amorphous InGaZnO4 (a-InGaZnO4), O atom (neighbours Ga at 1.89 Å (which has 4 O), Zn at 1.96 Å (4 O), Zn at 1.99 Å (4 O), Zn at 2.00 Å (4 O)), melt-quench model no. 6, without defects by DFT-r2SCAN (remark: not checked against measurements; a learned potential made the glass) → initial-state O 1s core-level shift (CLS) from the mean O binding energy in the defect-free film 0.78 eV